Simulation summary

Formula & Space group & Case & Theory & Calculated energy band gap [eV] \\
\hline
orthorhombic MgCN$_2$(010) & Pnma & 6.5 Å slab & PBEsol & 3.92 \\
hexagonal InZr$_4$C$_2$S(11$\bar{2}$0) & P$\bar{6}$m2 & 8.4 Å slab & PBEsol & 0.00 \\